Relaxed structures from a DFT study of these cases:
- tricarbonyl(trimethylenemethane)ruthenium adsorbed on a full inhibitor layer of (dimethylamino)dimethyl(octyl)silane (bound by SiMe2(nOct)(NMe2) → SiC12H28N* + ½ H2; 1.1 per nm²) on bare TiN(100)
- the reaction Ru(tmm)(CO)3 → Ru(tmm)(CO)2* + CO* (Ru(tmm)(CO)3 = tricarbonyl(trimethylenemethane)ruthenium) at a full inhibitor layer of (dimethylamino)dimethyl(octyl)silane (bound by SiMe2(nOct)(NMe2) → SiC12H28N* + ½ H2; 1.1 per nm²) on bare TiN(100)
- tricarbonyl(trimethylenemethane)ruthenium adsorbed on a full inhibitor layer of (dimethylamino)dimethyl(octyl)silane (bound by SiMe2(nOct)(NMe2) → SiC12H28N* + ½ H2; 1.1 per nm²), less one molecule per cell, on bare TiN(100)

They can include metastable forms and reference structures, such as a clean host or a free molecule. Learned potentials proposed many of the starting structures, and made any amorphous part.

A slab (C31H62N82O3RuSi2Ti80), relaxed in r2SCAN+rVV10 with the first 80 atoms held:
261
Lattice="13.3585 0 0 0 13.3585 0 0 0 30" pbc="T T F"
N 0 0 6
N 6.679 0 6
Ti 4.676 0.668 6
Ti 11.355 0.668 6
N 2.672 1.336 6
N 9.351 1.336 6
Ti 0.668 2.004 6
Ti 7.347 2.004 6
N 5.343 2.672 6
N 12.023 2.672 6
Ti 3.34 3.34 6
Ti 10.019 3.34 6
N 1.336 4.008 6
N 8.015 4.008 6
Ti 6.011 4.676 6
Ti 12.691 4.676 6
N 4.008 5.343 6
N 10.687 5.343 6
Ti 2.004 6.011 6
Ti 8.683 6.011 6
N 0 6.679 6
N 6.679 6.679 6
Ti 4.676 7.347 6
Ti 11.355 7.347 6
N 2.672 8.015 6
N 9.351 8.015 6
Ti 0.668 8.683 6
Ti 7.347 8.683 6
N 5.343 9.351 6
N 12.023 9.351 6
Ti 3.34 10.019 6
Ti 10.019 10.019 6
N 1.336 10.687 6
N 8.015 10.687 6
Ti 6.011 11.355 6
Ti 12.691 11.355 6
N 4.008 12.023 6
N 10.687 12.023 6
Ti 2.004 12.691 6
Ti 8.683 12.691 6
Ti 0 0 8.112
Ti 6.679 0 8.112
N 4.676 0.668 8.112
N 11.355 0.668 8.112
Ti 2.672 1.336 8.112
Ti 9.351 1.336 8.112
N 0.668 2.004 8.112
N 7.347 2.004 8.112
Ti 5.343 2.672 8.112
Ti 12.023 2.672 8.112
N 3.34 3.34 8.112
N 10.019 3.34 8.112
Ti 1.336 4.008 8.112
Ti 8.015 4.008 8.112
N 6.011 4.676 8.112
N 12.691 4.676 8.112
Ti 4.008 5.343 8.112
Ti 10.687 5.343 8.112
N 2.004 6.011 8.112
N 8.683 6.011 8.112
Ti 0 6.679 8.112
Ti 6.679 6.679 8.112
N 4.676 7.347 8.112
N 11.355 7.347 8.112
Ti 2.672 8.015 8.112
Ti 9.351 8.015 8.112
N 0.668 8.683 8.112
N 7.347 8.683 8.112
Ti 5.343 9.351 8.112
Ti 12.023 9.351 8.112
N 3.34 10.019 8.112
N 10.019 10.019 8.112
Ti 1.336 10.687 8.112
Ti 8.015 10.687 8.112
N 6.011 11.355 8.112
N 12.691 11.355 8.112
Ti 4.008 12.023 8.112
Ti 10.687 12.023 8.112
N 2.004 12.691 8.112
N 8.683 12.691 8.112
N 0.005 0.011 10.242
N 6.681 -0.001 10.229
Ti 4.68 0.679 10.246
Ti 11.37 0.677 10.23
N 9.353 1.331 10.231
Ti 7.349 2.034 10.198
Ti 10.009 3.365 10.226
N 1.33 4.004 10.248
N 8.011 4.006 10.24
Ti 6.019 4.649 10.216
N 4.01 5.347 10.244
N 10.684 5.346 10.218
Ti 8.692 5.976 10.235
N 6.679 6.679 10.234
Ti 11.358 7.326 10.215
Ti 4.669 7.369 10.223
N 2.671 8.016 10.248
N 9.349 8.009 10.237
Ti 0.671 8.676 10.229
Ti 7.342 8.719 10.205
N 12.019 9.349 10.242
Ti 3.365 10.028 10.237
Ti 10.002 10.027 10.224
N 1.343 10.687 10.238
N 8.016 10.686 10.245
Ti 6.027 11.328 10.224
Ti 12.691 11.359 10.218
N 4.016 12.029 10.242
N 10.689 12.026 10.245
Ti 2.003 12.701 10.223
Ti 8.674 12.658 10.22
N 2.675 1.341 10.252
Ti 0.678 2.034 10.263
N 5.342 2.668 10.262
N 12.019 2.678 10.268
Ti 3.337 3.337 10.252
Ti 12.683 4.67 10.271
Ti 1.981 5.982 10.255
N 13.354 6.673 10.258
N 5.346 9.35 10.257
Ti 0.013 -0.001 12.245
Ti 9.356 1.327 12.204
N 7.363 1.977 12.247
Ti 4.024 5.358 12.229
Ti 6.686 6.67 12.215
Ti 2.678 8.028 12.244
Ti 9.356 8.023 12.217
Ti 12.025 9.36 12.233
Ti 1.332 10.681 12.226
Ti 4.009 12.023 12.247
Ti 10.688 12.023 12.24
Ti 6.686 13.356 12.212
Ti 2.69 1.339 12.26
Ti 12.004 2.644 12.305
N 9.987 3.319 12.324
N 6.001 4.691 12.331
Ti 10.639 5.341 12.336
N 8.619 6.023 12.31
N 2.017 6.062 12.34
Ti 13.343 6.704 12.277
N 11.346 7.374 12.317
N 7.367 8.66 12.254
N 6.006 11.372 12.312
N 4.692 0.665 12.395
N 11.351 0.659 12.386
N 0.671 1.996 12.408
Ti 5.363 2.678 12.355
N 3.378 3.339 12.385
Ti 1.38 4.028 12.39
Ti 8.003 3.973 12.438
N 12.668 4.677 12.429
N 4.684 7.351 12.392
N 0.667 8.694 12.391
Ti 5.372 9.351 12.358
N 3.346 10.026 12.4
N 10.024 10.015 12.389
Ti 8.025 10.675 12.436
N 12.698 11.356 12.389
N 2.015 12.688 12.353
N 8.683 12.688 12.391
H 7.431 0.99 14.327
C 1.82 4.72 14.375
C 10.274 5.711 14.428
H 7.456 7.754 14.453
C 7.422 10.344 14.547
H 11.83 1.861 14.601
C 7.493 3.606 14.567
Ru 12.13 4.847 14.628
N 6.196 9.451 14.634
H 5.144 12.164 14.557
H 0.53 0.466 14.703
N 6.276 2.719 14.751
H 3.471 11.569 14.756
H 1.711 12.541 14.771
H 3.529 0.86 14.921
H 7.262 4.614 14.927
H 5.771 7.405 14.932
H 7.168 11.338 14.94
H 2.446 2.239 14.987
H 10.262 2.702 15.027
C 11.344 2.745 15.01
H 4.741 5.413 14.995
C 12.624 6.608 15.006
C 6.604 8.096 15.049
H 5.845 0.678 15.094
C 6.707 1.346 15.07
H 11.698 13.125 15.074
H 8.297 3.232 15.218
O 9.517 6.244 15.162
H 2.961 9.035 15.203
H 8.193 9.94 15.22
O 2.25 5.328 15.251
C 4.433 11.721 15.259
H 0.579 2.683 15.404
O 12.707 7.711 15.354
C 1.047 13.136 15.398
H 13.291 11.285 15.516
H 9.253 12.836 15.539
C 2.949 1.488 15.611
Si 5.07 10.075 15.867
H 7.229 1.282 16.034
C 0.077 3.456 15.966
C 5.003 5.102 16.008
C 12.03 3.377 16.1
H 6.95 8.063 16.093
C 3.587 8.962 16.106
C 0.005 12.232 16.066
H 4.273 12.437 16.065
C 11.981 12.866 16.105
Si 5.367 3.284 16.185
H 3.846 7.905 16.214
H 10.857 11.034 16.156
C 1.912 0.616 16.333
H 5.9 5.65 16.305
H 0.865 9.201 16.4
H 12.022 0.46 16.649
C 3.892 2.174 16.604
C 9.522 12.67 16.588
H 0.657 3.996 16.702
C 11.4 4.516 16.678
H 10.32 4.558 16.749
H 4.191 5.403 16.67
C 10.883 11.993 16.69
H 1.286 1.25 16.971
H 8.733 12.067 17.039
H 2.441 13.295 17.014
H 9.532 0.286 17.087
H 0.332 11.971 17.08
H 4.328 1.39 17.241
H 1.41 7.761 17.214
H 3.288 2.777 17.298
C 1.357 8.853 17.312
C 2.765 9.424 17.325
H 2.693 10.521 17.344
H 11.944 5.085 17.423
H 12.032 9.305 17.373
H 6.89 10.833 17.392
C 5.955 10.282 17.505
H 7.376 3.732 17.592
C 6.442 3.182 17.723
H 10.097 7.31 17.66
H 11.112 11.756 17.735
H 6.683 2.163 18.032
H 6.187 9.321 17.97
H 12.353 7.741 18.071
H 3.287 9.141 18.246
H 5.322 10.836 18.203
C 12.392 8.814 18.284
H 9.717 9.683 18.277
H 8.539 7.461 18.453
C 0.487 9.218 18.509
H 5.903 3.649 18.554
C 9.616 7.562 18.606
H 0.538 10.301 18.685
C 9.974 8.97 19.07
H 9.916 6.815 19.347
H 0.876 8.744 19.418
C 11.45 9.147 19.433
H 11.617 10.184 19.748
H 9.359 9.239 19.934
H 11.691 8.522 20.302

A slab (C31H62N82O3RuSi2Ti80), relaxed in r2SCAN+rVV10 with the first 80 atoms held:
261
Lattice="13.3585 0 0 0 13.3585 0 0 0 30" pbc="T T F"
N 0 0 6
N 6.679 0 6
Ti 4.676 0.668 6
Ti 11.355 0.668 6
N 2.672 1.336 6
N 9.351 1.336 6
Ti 0.668 2.004 6
Ti 7.347 2.004 6
N 5.343 2.672 6
N 12.023 2.672 6
Ti 3.34 3.34 6
Ti 10.019 3.34 6
N 1.336 4.008 6
N 8.015 4.008 6
Ti 6.011 4.676 6
Ti 12.691 4.676 6
N 4.008 5.343 6
N 10.687 5.343 6
Ti 2.004 6.011 6
Ti 8.683 6.011 6
N 0 6.679 6
N 6.679 6.679 6
Ti 4.676 7.347 6
Ti 11.355 7.347 6
N 2.672 8.015 6
N 9.351 8.015 6
Ti 0.668 8.683 6
Ti 7.347 8.683 6
N 5.343 9.351 6
N 12.023 9.351 6
Ti 3.34 10.019 6
Ti 10.019 10.019 6
N 1.336 10.687 6
N 8.015 10.687 6
Ti 6.011 11.355 6
Ti 12.691 11.355 6
N 4.008 12.023 6
N 10.687 12.023 6
Ti 2.004 12.691 6
Ti 8.683 12.691 6
Ti 0 0 8.112
Ti 6.679 0 8.112
N 4.676 0.668 8.112
N 11.355 0.668 8.112
Ti 2.672 1.336 8.112
Ti 9.351 1.336 8.112
N 0.668 2.004 8.112
N 7.347 2.004 8.112
Ti 5.343 2.672 8.112
Ti 12.023 2.672 8.112
N 3.34 3.34 8.112
N 10.019 3.34 8.112
Ti 1.336 4.008 8.112
Ti 8.015 4.008 8.112
N 6.011 4.676 8.112
N 12.691 4.676 8.112
Ti 4.008 5.343 8.112
Ti 10.687 5.343 8.112
N 2.004 6.011 8.112
N 8.683 6.011 8.112
Ti 0 6.679 8.112
Ti 6.679 6.679 8.112
N 4.676 7.347 8.112
N 11.355 7.347 8.112
Ti 2.672 8.015 8.112
Ti 9.351 8.015 8.112
N 0.668 8.683 8.112
N 7.347 8.683 8.112
Ti 5.343 9.351 8.112
Ti 12.023 9.351 8.112
N 3.34 10.019 8.112
N 10.019 10.019 8.112
Ti 1.336 10.687 8.112
Ti 8.015 10.687 8.112
N 6.011 11.355 8.112
N 12.691 11.355 8.112
Ti 4.008 12.023 8.112
Ti 10.687 12.023 8.112
N 2.004 12.691 8.112
N 8.683 12.691 8.112
N 0.004 0.003 10.248
N 6.678 0.001 10.237
Ti 4.678 0.679 10.246
Ti 11.359 0.673 10.226
N 9.349 1.333 10.238
Ti 0.672 2.01 10.248
Ti 7.348 2.036 10.213
Ti 3.359 3.341 10.243
Ti 10.014 3.365 10.232
N 8.014 4.008 10.244
Ti 6.014 4.65 10.216
Ti 12.663 4.674 10.231
N 4.01 5.347 10.239
N 10.679 5.349 10.221
Ti 1.995 6.005 10.229
Ti 8.697 5.974 10.233
N 0.004 6.681 10.241
N 6.684 6.678 10.23
Ti 11.366 7.325 10.218
Ti 4.672 7.361 10.232
N 9.353 8.009 10.238
Ti 0.685 8.705 10.248
Ti 7.345 8.72 10.198
N 12.019 9.352 10.245
Ti 9.998 10.034 10.221
N 1.346 10.687 10.216
N 8.013 10.687 10.242
Ti 6.024 11.327 10.229
Ti 12.718 11.351 10.24
N 10.69 12.025 10.243
Ti 2 12.669 10.241
Ti 8.667 12.661 10.216
N 2.675 1.333 10.255
N 5.347 2.667 10.261
N 12.018 2.673 10.258
N 1.333 4.008 10.26
N 2.675 8.017 10.255
N 5.34 9.349 10.261
Ti 3.341 10.03 10.26
N 4.015 12.025 10.252
Ti 0.01 0.002 12.243
Ti 9.35 1.329 12.217
Ti 6.682 6.672 12.204
Ti 9.352 8.016 12.215
Ti 12.008 9.352 12.232
Ti 10.683 12.025 12.242
Ti 6.683 13.354 12.218
Ti 2.688 1.333 12.258
N 7.365 1.98 12.285
Ti 11.995 2.629 12.286
Ti 1.358 3.994 12.272
N 5.999 4.695 12.294
N 12.691 4.677 12.334
Ti 4 5.348 12.254
N 8.634 6.028 12.334
Ti 0.015 6.718 12.28
N 11.35 7.38 12.316
Ti 2.693 8.01 12.253
N 7.367 8.658 12.251
Ti 1.328 10.667 12.341
N 6.005 11.37 12.321
Ti 4.009 12.023 12.263
N 4.692 0.667 12.405
N 11.35 0.661 12.389
N 0.672 1.997 12.39
Ti 5.37 2.684 12.358
N 3.343 3.338 12.401
N 10.003 3.325 12.362
Ti 8.028 3.995 12.43
Ti 10.68 5.366 12.353
N 2.015 6.014 12.354
N 4.689 7.346 12.395
N 0.663 8.653 12.351
Ti 5.371 9.348 12.364
N 3.371 10.012 12.392
N 10.019 10.013 12.381
Ti 8.021 10.669 12.431
N 12.656 11.372 12.352
N 2.014 12.706 12.383
N 8.677 12.689 12.392
Ru 12.533 4.932 14.435
C 0.738 10.292 14.352
C 7.415 3.82 14.535
H 3.329 4.615 14.502
H 4.77 5.693 14.542
C 10.539 5.708 14.483
H 7.485 7.739 14.456
C 7.438 10.334 14.547
H 7.455 1.241 14.562
H 12.127 2.005 14.584
H 3.469 11.395 14.634
N 6.202 2.929 14.713
N 6.224 9.432 14.663
H 5.06 12.231 14.708
H 1.01 2.781 14.794
H 7.145 4.852 14.799
C 0.204 6.442 14.836
H 7.179 11.334 14.926
H 11.656 0 14.981
H 2.638 2.069 15.002
H 5.832 7.385 15.033
H 9.822 11.682 15.014
C 11.784 2.922 15.066
C 4.12 5.035 15.132
C 6.663 8.09 15.089
H 0.49 0.432 15.192
H 5.829 0.901 15.206
C 6.652 1.616 15.207
H 3.329 8.573 15.184
O 0.096 9.924 15.23
H 8.217 9.948 15.218
H 3.691 0.724 15.318
H 10.736 2.919 15.344
H 8.18 3.521 15.266
O 9.83 6.069 15.349
C 4.337 11.63 15.266
C 0.702 3.626 15.392
O 0.955 7.124 15.414
H 1.587 12.459 15.469
C 3.087 1.486 15.813
H 11.271 10.997 15.754
C 12.735 3.558 15.942
Si 5.117 3.666 15.924
H 1.476 4.143 15.948
H 3.629 5.668 15.875
Si 5.101 10.055 15.904
C 10.512 11.774 15.86
C 11.123 13.167 15.92
H 10.318 0.552 15.954
C 1.029 13.247 15.984
H 7.059 8.087 16.115
H 3.97 12.236 16.096
H 7.068 1.674 16.224
C 3.729 8.816 16.18
C 12.272 4.705 16.636
H 4.116 7.873 16.581
H 10.578 8.869 16.599
C 2.007 0.833 16.674
C 3.972 2.388 16.676
H 13.184 11.601 16.727
H 12.023 7.89 16.789
H 1.665 8.836 16.761
H 9.939 11.551 16.765
H 11.236 4.765 16.943
H 2.414 10.395 16.929
C 0.032 12.639 16.985
C 12.064 0.034 17.103
H 6.648 5.273 17.082
C 2.586 9.32 17.078
H 12.263 1.106 17.213
H 1.442 1.625 17.18
H 12.978 5.295 17.209
H 3.322 2.979 17.339
C 11.168 8.305 17.325
H 6.869 11.087 17.325
H 4.563 1.765 17.36
C 6.091 4.376 17.356
H 2.511 0.275 17.476
C 6.02 10.421 17.493
H 10.553 7.466 17.662
H 6.81 3.656 17.755
H 6.394 9.515 17.975
H 0.514 12.607 17.969
H 11.552 13.079 18.02
H 0.474 7.751 18.087
H 12.187 10.024 18.141
H 5.405 4.638 18.167
H 5.346 10.911 18.201
C 11.596 9.174 18.502
C 2.758 9.058 18.572
H 3.107 8.029 18.724
H 0.962 10.177 18.95
H 10.705 9.605 18.972
H 3.531 9.708 18.994
C 0.47 8.078 19.132
C 1.433 9.254 19.312
C 12.393 8.4 19.556
H 0.85 7.232 19.715
H 11.856 7.471 19.778
H 1.609 9.402 20.382
H 12.422 8.968 20.492

A slab (C24H56N82Si2Ti80), relaxed in r2SCAN+rVV10 with the first 80 atoms held:
244
Lattice="13.3585 0 0 0 13.3585 0 0 0 25" pbc="T T F"
N 0 0 6
N 6.679 0 6
Ti 4.676 0.668 6
Ti 11.355 0.668 6
N 2.672 1.336 6
N 9.351 1.336 6
Ti 0.668 2.004 6
Ti 7.347 2.004 6
N 5.343 2.672 6
N 12.023 2.672 6
Ti 3.34 3.34 6
Ti 10.019 3.34 6
N 1.336 4.008 6
N 8.015 4.008 6
Ti 6.011 4.676 6
Ti 12.691 4.676 6
N 4.008 5.343 6
N 10.687 5.343 6
Ti 2.004 6.011 6
Ti 8.683 6.011 6
N 0 6.679 6
N 6.679 6.679 6
Ti 4.676 7.347 6
Ti 11.355 7.347 6
N 2.672 8.015 6
N 9.351 8.015 6
Ti 0.668 8.683 6
Ti 7.347 8.683 6
N 5.343 9.351 6
N 12.023 9.351 6
Ti 3.34 10.019 6
Ti 10.019 10.019 6
N 1.336 10.687 6
N 8.015 10.687 6
Ti 6.011 11.355 6
Ti 12.691 11.355 6
N 4.008 12.023 6
N 10.687 12.023 6
Ti 2.004 12.691 6
Ti 8.683 12.691 6
Ti 0 0 8.112
Ti 6.679 0 8.112
N 4.676 0.668 8.112
N 11.355 0.668 8.112
Ti 2.672 1.336 8.112
Ti 9.351 1.336 8.112
N 0.668 2.004 8.112
N 7.347 2.004 8.112
Ti 5.343 2.672 8.112
Ti 12.023 2.672 8.112
N 3.34 3.34 8.112
N 10.019 3.34 8.112
Ti 1.336 4.008 8.112
Ti 8.015 4.008 8.112
N 6.011 4.676 8.112
N 12.691 4.676 8.112
Ti 4.008 5.343 8.112
Ti 10.687 5.343 8.112
N 2.004 6.011 8.112
N 8.683 6.011 8.112
Ti 0 6.679 8.112
Ti 6.679 6.679 8.112
N 4.676 7.347 8.112
N 11.355 7.347 8.112
Ti 2.672 8.015 8.112
Ti 9.351 8.015 8.112
N 0.668 8.683 8.112
N 7.347 8.683 8.112
Ti 5.343 9.351 8.112
Ti 12.023 9.351 8.112
N 3.34 10.019 8.112
N 10.019 10.019 8.112
Ti 1.336 10.687 8.112
Ti 8.015 10.687 8.112
N 6.011 11.355 8.112
N 12.691 11.355 8.112
Ti 4.008 12.023 8.112
Ti 10.687 12.023 8.112
N 2.004 12.691 8.112
N 8.683 12.691 8.112
N 0 -0.001 10.239
N 6.679 0.003 10.233
Ti 4.674 0.68 10.243
Ti 11.361 0.665 10.227
N 2.676 1.339 10.242
N 9.349 1.33 10.237
Ti 0.675 1.998 10.227
Ti 7.347 2.039 10.214
N 12.019 2.672 10.241
Ti 3.359 3.34 10.241
Ti 9.997 3.348 10.224
N 1.339 4.007 10.237
N 8.012 4.009 10.25
Ti 6.021 4.653 10.224
Ti 12.685 4.676 10.221
N 4.014 5.347 10.237
N 10.684 5.344 10.246
Ti 2.006 6.014 10.221
Ti 8.674 5.983 10.228
N 0 6.679 10.24
N 6.681 6.681 10.234
Ti 11.356 7.348 10.218
Ti 4.679 7.357 10.241
N 2.675 8.017 10.242
N 9.348 8.01 10.237
Ti 0.671 8.681 10.224
Ti 7.349 8.718 10.215
N 12.017 9.354 10.242
Ti 3.36 10.018 10.239
Ti 9.999 10.032 10.23
N 1.339 10.686 10.239
Ti 6.022 11.332 10.22
Ti 12.684 11.358 10.234
N 4.012 12.026 10.237
N 10.685 12.024 10.246
Ti 2.001 12.694 10.226
Ti 8.676 12.662 10.228
N 5.345 2.67 10.257
N 5.347 9.348 10.252
N 8.012 10.689 10.251
Ti 0.003 0.004 12.246
Ti 6.678 -0.001 12.21
Ti 2.68 1.346 12.248
Ti 9.363 1.337 12.219
Ti 12.023 2.673 12.229
Ti 1.327 4.011 12.223
Ti 3.996 5.349 12.244
Ti 10.681 5.341 12.241
Ti -0.001 6.68 12.232
Ti 6.684 6.674 12.213
Ti 2.675 8.02 12.239
Ti 9.365 8.016 12.222
Ti 12.023 9.347 12.236
Ti 1.328 10.68 12.227
Ti 3.998 12.024 12.242
N 7.363 1.98 12.284
N 5.994 4.699 12.308
N 7.366 8.662 12.283
Ti 5.369 9.355 12.343
N 5.993 11.376 12.301
Ti 10.679 12.021 12.252
N 4.685 0.671 12.397
N 11.355 0.668 12.393
N 0.668 2.012 12.38
Ti 5.361 2.682 12.35
N 3.338 3.344 12.386
N 10.02 3.333 12.396
Ti 8.012 3.988 12.44
N 12.689 4.674 12.391
N 1.997 6.015 12.387
N 8.682 6.013 12.399
N 4.686 7.349 12.392
N 11.356 7.344 12.379
N 0.667 8.683 12.39
N 3.339 10.019 12.39
N 10.016 10.015 12.389
Ti 8.005 10.675 12.441
N 12.691 11.352 12.402
N 2.004 12.69 12.368
N 8.675 12.694 12.382
H 7.339 1.177 14.525
H 3.25 4.745 14.519
H 7.453 7.923 14.52
C 7.327 3.76 14.557
H 4.769 5.694 14.598
N 6.097 9.529 14.649
C 7.279 10.479 14.582
H 3.155 11.564 14.583
H 4.818 12.229 14.558
N 6.095 2.868 14.67
H 3.683 8.163 14.698
H 1.143 12.9 14.696
H 13.331 0.855 14.823
H 3.117 1.055 14.77
H 7.042 4.781 14.848
H 2.123 2.509 14.919
H 9.986 9.14 14.917
H 6.933 11.486 14.855
H 9.108 12.807 14.923
H 5.814 7.459 15.039
H 10.576 11.835 14.954
H 5.677 0.831 15.073
C 6.509 1.534 15.142
C 6.59 8.222 15.122
H 11.665 8.647 15.14
H 11.103 0.94 15.213
C 4.085 5.049 15.16
H 1.698 9.752 15.193
C 4.076 11.69 15.161
H 8.058 3.422 15.308
H 10.385 7.453 15.303
C 0.575 0.147 15.413
H 7.992 10.185 15.366
C 2.619 1.719 15.497
H 1.456 8.06 15.539
C 10.643 8.498 15.51
H 12.609 11.819 15.581
C 9.949 12.513 15.551
C 3.517 8.652 15.67
Si 4.778 10.052 15.732
Si 4.956 3.555 15.859
C 2.026 8.94 15.859
H 3.66 5.663 15.959
H 3.837 12.339 16.008
C 10.734 0.353 16.064
H 6.875 1.551 16.18
H 6.933 8.266 16.166
C 13.029 12.591 16.235
C 1.573 0.919 16.27
C 3.667 2.314 16.438
H 3.82 7.904 16.413
H 9.555 11.915 16.379
H 10.058 1.013 16.617
H 13.012 7.421 16.558
H 13.016 9.9 16.787
H 2.093 0.201 16.918
H 1.046 1.601 16.947
H 4.185 1.501 16.962
C 10.531 8.816 16.994
H 0.298 12.061 16.96
C 11.898 13.309 16.971
H 3.137 2.859 17.233
H 6.527 4.919 17.244
H 10.808 9.861 17.162
H 9.483 8.732 17.302
C 1.649 9.289 17.295
C 5.88 4.057 17.412
H 12.297 0.836 17.478
C 12.871 7.89 17.537
C 0.142 9.28 17.546
H 2.058 10.277 17.543
C 5.423 10.298 17.472
H 6.19 11.076 17.499
H 6.505 3.248 17.799
H 10.991 6.882 17.817
H 11.509 12.656 17.761
C 11.38 7.905 17.882
H 5.852 9.389 17.899
H 2.136 8.58 17.978
H 4.606 10.61 18.129
H 5.165 4.321 18.196
H 0.037 7.251 18.257
H 13.286 9.757 18.51
H 11.259 8.216 18.926

A slab (C19H34N81O3RuSiTi80), relaxed in r2SCAN+rVV10 with the first 80 atoms held:
219
Lattice="13.3585 0 0 0 13.3585 0 0 0 25" pbc="T T F"
N 0 0 6
N 6.679 0 6
Ti 4.676 0.668 6
Ti 11.355 0.668 6
N 2.672 1.336 6
N 9.351 1.336 6
Ti 0.668 2.004 6
Ti 7.347 2.004 6
N 5.343 2.672 6
N 12.023 2.672 6
Ti 3.34 3.34 6
Ti 10.019 3.34 6
N 1.336 4.008 6
N 8.015 4.008 6
Ti 6.011 4.676 6
Ti 12.691 4.676 6
N 4.008 5.343 6
N 10.687 5.343 6
Ti 2.004 6.011 6
Ti 8.683 6.011 6
N 0 6.679 6
N 6.679 6.679 6
Ti 4.676 7.347 6
Ti 11.355 7.347 6
N 2.672 8.015 6
N 9.351 8.015 6
Ti 0.668 8.683 6
Ti 7.347 8.683 6
N 5.343 9.351 6
N 12.023 9.351 6
Ti 3.34 10.019 6
Ti 10.019 10.019 6
N 1.336 10.687 6
N 8.015 10.687 6
Ti 6.011 11.355 6
Ti 12.691 11.355 6
N 4.008 12.023 6
N 10.687 12.023 6
Ti 2.004 12.691 6
Ti 8.683 12.691 6
Ti 0 0 8.112
Ti 6.679 0 8.112
N 4.676 0.668 8.112
N 11.355 0.668 8.112
Ti 2.672 1.336 8.112
Ti 9.351 1.336 8.112
N 0.668 2.004 8.112
N 7.347 2.004 8.112
Ti 5.343 2.672 8.112
Ti 12.023 2.672 8.112
N 3.34 3.34 8.112
N 10.019 3.34 8.112
Ti 1.336 4.008 8.112
Ti 8.015 4.008 8.112
N 6.011 4.676 8.112
N 12.691 4.676 8.112
Ti 4.008 5.343 8.112
Ti 10.687 5.343 8.112
N 2.004 6.011 8.112
N 8.683 6.011 8.112
Ti 0 6.679 8.112
Ti 6.679 6.679 8.112
N 4.676 7.347 8.112
N 11.355 7.347 8.112
Ti 2.672 8.015 8.112
Ti 9.351 8.015 8.112
N 0.668 8.683 8.112
N 7.347 8.683 8.112
Ti 5.343 9.351 8.112
Ti 12.023 9.351 8.112
N 3.34 10.019 8.112
N 10.019 10.019 8.112
Ti 1.336 10.687 8.112
Ti 8.015 10.687 8.112
N 6.011 11.355 8.112
N 12.691 11.355 8.112
Ti 4.008 12.023 8.112
Ti 10.687 12.023 8.112
N 2.004 12.691 8.112
N 8.683 12.691 8.112
Ti 4.681 0.67 10.238
Ti 11.36 0.667 10.218
N 2.678 1.334 10.244
N 9.349 1.34 10.232
Ti 0.673 2.001 10.223
Ti 7.341 2.045 10.211
N 12.018 2.672 10.239
Ti 3.361 3.332 10.236
Ti 9.996 3.35 10.224
N 1.341 4.004 10.237
Ti 6.028 4.683 10.239
Ti 12.688 4.671 10.22
N 4.012 5.348 10.244
N 10.68 5.344 10.245
Ti 2.003 6.013 10.224
Ti 8.658 5.991 10.23
N 13.356 6.676 10.234
Ti 11.357 7.342 10.214
N 2.67 8.015 10.245
N 9.346 8.012 10.239
Ti 0.671 8.682 10.219
Ti 7.318 8.69 10.222
N 12.023 9.35 10.234
Ti 3.364 10.008 10.243
Ti 10.023 10.025 10.217
N 1.341 10.685 10.244
N 8.011 10.689 10.242
Ti 5.987 11.323 10.239
Ti 12.683 11.361 10.222
N 4.01 12.023 10.247
N 10.686 12.027 10.229
Ti 2.022 12.685 10.233
Ti 8.685 12.695 10.217
N 0.008 13.357 10.237
N 6.679 13.357 10.238
N 5.347 2.677 10.256
N 8.011 4.014 10.254
N 6.675 6.685 10.255
Ti 4.678 7.375 10.252
N 5.342 9.347 10.285
Ti -0.001 0.003 12.232
Ti 6.681 0.001 12.22
Ti 2.678 1.335 12.24
Ti 9.363 1.337 12.215
Ti 12.025 2.669 12.23
Ti 1.326 4 12.224
Ti 10.676 5.34 12.239
Ti 13.343 6.669 12.226
Ti 9.364 8.021 12.221
Ti 12.023 9.349 12.224
Ti 1.323 10.697 12.23
Ti 8.027 10.703 12.229
Ti 10.691 12.024 12.233
N 7.367 1.983 12.274
N 5.993 4.699 12.318
Ti 3.996 5.342 12.254
Ti 6.711 6.682 12.341
N 4.617 7.319 12.323
Ti 2.624 8.009 12.275
N 7.415 8.708 12.277
Ti 4.013 12.024 12.301
N 4.689 0.674 12.374
N 11.359 0.67 12.377
N 0.668 2.002 12.383
Ti 5.37 2.68 12.352
N 3.337 3.333 12.379
N 10.02 3.335 12.394
N 12.686 4.671 12.388
N 1.981 5.997 12.359
N 8.689 6.012 12.393
N 11.353 7.346 12.384
N 0.645 8.687 12.358
N 3.305 10.021 12.351
N 10.021 10.02 12.379
N 6.033 11.363 12.37
N 12.689 11.353 12.382
N 1.997 12.692 12.379
N 8.689 12.7 12.369
Ti 8.011 3.995 12.46
Ti 5.366 9.309 12.556
C 5.916 8.238 14.305
H 3.249 4.853 14.435
O 6.579 7.204 14.439
H 7.424 1.21 14.508
N 6.102 2.833 14.621
C 7.313 3.746 14.567
H 10.625 11.58 14.588
O 4.128 11.966 14.605
H 4.84 5.685 14.683
O 2.319 7.969 14.676
H 3.672 1.476 14.805
H 12.689 12.856 14.805
H 1.483 0.573 14.936
H 5.755 0.754 14.949
H 7.016 4.753 14.881
H 8.326 12.61 14.922
C 4.499 10.91 14.976
H 10.483 0.685 15.066
C 6.54 1.503 15.082
H 12.76 1.977 15.115
H 1.747 3.063 15.115
C 4.083 5.028 15.124
C 3.255 8.49 15.141
H 8.045 3.388 15.304
H 8.38 10.911 15.392
C 8.765 11.907 15.63
C 10.278 11.956 15.567
C 3.549 2.035 15.746
Si 4.819 3.419 15.72
Ru 4.83 9.248 15.759
C 10.866 13.338 15.816
C 12.384 13.311 15.762
C 1.229 1.113 15.86
C 13.08 1.295 15.917
C 2.07 2.38 15.914
H 3.657 5.588 15.959
H 6.847 1.511 16.137
H 10.707 11.246 16.284
H 3.837 1.317 16.525
H 12.758 12.625 16.531
H 8.411 12.166 16.631
H 1.542 0.447 16.674
H 7.533 8.976 16.708
H 10.531 0.351 16.792
H 12.785 1.768 16.861
H 1.895 2.912 16.857
H 6.103 6.98 16.878
C 6.687 9.576 17.022
C 5.3 7.614 17.233
H 6.885 10.613 17.252
C 5.511 3.705 17.434
H 6.271 4.489 17.432
H 4.427 7.116 17.639
C 5.597 8.934 17.684
H 5.955 2.805 17.864
C 4.46 9.76 17.936
H 4.708 4.026 18.104
H 4.611 10.809 18.158
H 3.56 9.308 18.334
